Simulation summary

| crystal | symmetry | system | theory | remark | result | experiment |
|---|---|---|---|---|---|---|
| NaMnAs | P4/nmm, No. 129 | under 4.5 GPa pressure | PBEsol+SOC | - | N(E) within ~0.2 eV of E_F 0.511 states/eV per atom; max. atomic spin moment m_s 1.634 μB; maximum absolute m_orb over all atomic sites 0.026 μB | NaMnAs (PbFCl type, P4/nmm) at ambient pressure: ordered moment 4.01 μB (for Mn, extrapolated to 0 K) |
| MgSc₂Se₄ | P-42m, No. 111 | - | PET-OMat-S (machine-learned potential) | - | atomic volume 29.9 Å3/atom | - |
| VNb2CN2 | P-3m1 | - | r²SCAN | doubtful: a missing or small moment may come from starting with too little spin, or none | N(E) within ~0.2 eV of E_F 0.592 states/eV per atom | - |
| TiCr₅Al₂ | P-4m2, No. 115 | keeping the TiCr₅Ga₂ lattice | r²SCAN | doubtful | mean NN distance 2.356 angstrom | - |